| compound | symmetry | case | method | remark | bulk modulus K [GPa] |
|---|---|---|---|---|---|
| NbMnCoPt | Pmmm, orthorhombic | - | GGA-PBEsol | - | 233 |
| Pt3Ni2Al | Cmmm | - | SevenNet-0 (machine-learned potential) | - | 199 |
| K3SeF | Pm-3m, cubic | - | GGA-PBEsol | - | 25 |
| CeRhNiSnSb | P4/nmm, tetragonal | - | PET-OMat-S (machine-learned potential) | - | 100 |
| AgVF6 | R-3, rhombohedral | - | GGA-PBEsol | - | 13 |
| CdZr3O | Cmcm, orthorhombic | - | GGA-PBEsol | - | 133 |
| RuGaCl6 | R-3, rhombohedral | - | GGA-PBEsol | - | 43 |
| Ca2PdAu3Cd2 | P3m1, trigonal | - | MACE-MPA-0 (machine-learned potential) | - | 59 |
| SrPdS | I4_1md, tetragonal | - | PET-OMat-S (machine-learned potential) | - | 69 |
| Fe2Co3Ge | C2/m, monoclinic | - | PET-OMat-S (machine-learned potential) | - | 168 |
| RbLi2YCl6 | R-3, rhombohedral | on the lattice of RbLi2BiCl6 | SevenNet-l3i5 (machine-learned potential) | - | 12 |
| KAg2PCl6 | R3, rhombohedral | - | PET-MAD-S 1.6 (machine-learned potential) | - | 9 |
| Ti2ZnGa3 | Cmmm, orthorhombic | - | MACE-MPA-0 (machine-learned potential) | - | 113 |
| YAlO2S | P4mm, tetragonal | - | GGA-PBEsol | - | 125 |
| MnFePd3Ni3 | C2/m, monoclinic | - | HSE | doubtful: the cell isn't fully relaxed | 81 |
| ScSbSe3 | P2_1/m, monoclinic | - | rVV10 | - | 34 |
| TaNbW4Mo2 | P-4m2, tetragonal | - | PET-OMat-S (machine-learned potential) | - | 258 |
| Nb4Ni3 | P6/mmm, hexagonal | - | PET-OMat-S (machine-learned potential) | - | 182 |
| MgMnCo2 | R-3m, rhombohedral | - | GGA-PBEsol | doubtful | 151 |
| Mo8Ni | I4/mmm | - | GGA-PBEsol | - | 267 |
| FeIrMnGa | F-43m | - | SevenNet-0 (machine-learned potential) | - | 180 |
| MoCoGe | Pnma, orthorhombic | - | PET-OMat-S (machine-learned potential) | - | 212 |
| Ti2Ir3Ru3 | P-3m1, trigonal | - | HSE | - | 293 |
| CoNi7 | Fm-3m, cubic | - | GGA-PBEsol | - | 230 |